Crystal	Symmetry	System	Functional	Remark	Result
Si	-	V_Si-Al_Si associate, charge -2, spin 1/2, about C2h symmetry, nucleus: Si with 4 Si at 2.35 to 2.36 Å, 3.98 Å from the atom with the most spin, mean of 4 alike	HSE06	the isotropic part lacks core polarization	isotropic ²⁹Si hyperfine coupling a -7.71 MHz; axial ²⁹Si hyperfine coupling b (A∥ = a + 2b) -2.39 MHz
Sc-doped wurtzite AlN with Sc on 25% of cation sites, filling adjacent (0001) planes one after another	-	free of stress, Al36Sc12N48 per cell, coherent 180° polarization switching through the hexagonal layered form	PBEsol	-	spontaneous polarization (half the charge switched along c) 122.6 μC/cm²
InGaZnO4 (indium gallium zinc oxide)	#10	V_O, cations ordered, O site, first shell of 3 In + 1 Zn with mean distance 2.12 Å, m_tot = 0 μB at q = +2 and 1 μB at q = +1, metastable (not lowest-energy) state at q = +2	HSE06	one charge is never the lowest (negative U)	mass-weighted displacement ΔQ between the charge states (+2/+1) 5.74 amu^½ Å; largest displacement of an atom between the charge states (+2/+1) 0.48 Å
the reaction Ir(acac)3* → Ir(acac)2* + acac* on Ir(111) precovered with 1.2 acac per nm²	-	1.61 nm² cell, acac: acetylacetonate	harmonic transition-state theory on optB88-vdW//rev-vdW-DF2	the same calculation in rev-vdW-DF2 missed its lab check on clean surfaces' barriers; the barrier may be far too high, as the path may not begin at the reactant's lowest pose; any barrier to entering the layer is left out; DFT didn't follow the whole path; may be too fast, as any rise to the separated fragments isn't counted	log10 of the reaction probability per collision from the gas (300 °C, if the layer doesn't block it) -3.9